Computed values

Crystal & Space group & System & Method & Near-Fermi-level density of states (DOS, window half-width ≈ 0.4 eV) [states/eV per atom] \\
\hline
MoReTe4 & Pmmn, No. 59 & - & r²SCAN+rVV10 & 0.353 \\
Sr3In2O4Te2 & R-3m, No. 166 & fixed Sr3Bi2O4Te2 cell & rVV10 & 0.336 \\
CaAg5AlGa & Cmcm & on the lattice of CaPd5AlGa & r2SCAN & 0.292 \\
Zn4Ag4Bi3Sb & I4mm, No. 107 & - & PBEsol & 0.359 \\